First-principles data

aqueous hydrolysis step [SbF2(OH)2]⁻ + H2O → [SbF2(OH)3]²⁻ + H⁺ by LC-ωPBE-D3(BJ)/SMD//B3LYP-D4 with no outer waters and a literature proton hydration energy (remark: the same calculation in ωB97M-V/SMD missed its lab check; the method's mean absolute error on like measurements is 4.1 log units) => −log K_a at 25 °C 25.2